Computed values

| Formula | Space group | System | Method | Remark | ⁹¹Zr isotropic hyperfine coupling constant [MHz] |
|---|---|---|---|---|---|
| HfZrO4 | Pc, #7 | point defect Cr(Hf), polar orthorhombic phase, Hf and Zr in alternate (001) planes, charge +1, spin 1/2, about C1 symmetry, nucleus: Zr with 7 O at 2.03 to 2.30 Å, 3.33 Å from the atom with the most spin | DD-PBE0 on HSE06 geometries | hardly checked against measurements for such a metal; may be spin-contaminated; the isotropic part is numerically unsure by about 3 MHz; the isotropic part lacks core polarization | -13.2 |
| monoclinic ZrO2 | - | F(i)–N(O) complex, charge -1, spin 1/2, on the O site with 3 Zr at a mean 2.09 Å, about C1 symmetry, nucleus: Zr with 7 O at 2.05 to 2.29 Å, 4.4 Å from the atom with the most spin | PBEsol on HSE06 geometries | this charge is never the stable one; the isotropic part is numerically unsure by about 3 MHz; the isotropic part lacks core polarization | -6.26 |